rev-vdW-DF2 with HSE06 band edges run on diamond-cubic germanium in Fd-3m, interstitial phosphorus atom, chemical potentials referenced to the elemental phases (remark: an unsure finite-size correction; a lower state may be missing; not checked against measurements) finished: defect formation energy at mid-gap = 3.27 eV, most stable charge state with the Fermi level at midgap = 1 e
transition-state theory on r2SCAN+rVV10 run on bare Si(100) in the p(2×2) buckled-dimer reconstruction, methylsilane adsorbed, 10 Pa gas pressure, 1.18 nm² cell finished: log10 θeq of the intact molecule at 250 °C, neglecting reactions = -6.1
r2SCAN+rVV10 run on clean Ru(0001), loss peak (mostly the umbrella of CH3 bonded to N) in the infrared difference spectrum (after less before, reacting groups only, field normal to the surface, 20 cm-1 line width) of the step NMe2* + H* → HNMe2 (earlier: HNMe2 dissociates at a bond to H), simulation cell of 1.0 nm² (remark: not checked against measurements; the product may have lower forms) finished: per-cell reduction in infrared intensity IIR, from peak height as a single-line equivalent = 1.1 km/mol
ωB97X-D3(BJ) run on gaseous GaEt2Cl⁺, doublet, cation of: chlorodiethylgallium finished: shortest Ga–C bond length (central atom to ligand) = 1.953 Å, longest centre–ligand distance r_max(Ga–C) = 2.220 Å, Ga–Cl interatomic distance = 2.079 Å, angle between two Ga–C bonds = 109 deg, smallest C–Ga–Cl bond angle = 106 deg, widest C–Ga–Cl angle = 146 deg
optB88-vdW//rev-vdW-DF2 run on the reaction Ta(NH2)Cl* → Ta(HCl)(NH)* on N-terminated ε-TaN(10-11) (remark: the same calculation in rev-vdW-DF2 missed its lab check) finished: activation energy from the adsorbed reactant = 2.99 eV
rev-vdW-DF2 run on the reaction SiClCH2CHCH2* → CH2CHCH2* + SiCl* on Si-terminated NiSi2(111) (remark: not checked against measurements) finished: ΔEr (each adsorbed species calculated separately) = 0.46 eV
HISS run on Ga dangling bond (backed by three N) with Si in place of the Ga near the interface of SiO2 on the polar faces of Al0.25Ga0.75N, 0.6 Å into Al0.25Ga0.75N from its metal-face (0001) plane, which forms interface 1 with SiO2 (remark: one site in one model; shallow levels aren't counted; the defect moves or rebonds away from this site; its depth differs with its charge) finished: equilibrium charge state with EF = E_VBM of Al0.25Ga0.75N = 2 e, q (EF at Al0.25Ga0.75N CBM) = -1 e
rev-vdW-DF2 run on one P atom replacing one Sc atom 4.8 Å under the Sc-terminated (010) face of ScSi, axes c < a < b, P relaxes off the site (remark: this method missed its lab check on pure metals) finished: P-on-Sc defect formation energy E_f (chemical potentials: gas-phase PH3 − 3/2 H2 for P, elemental solid for Sc) = 2.62 eV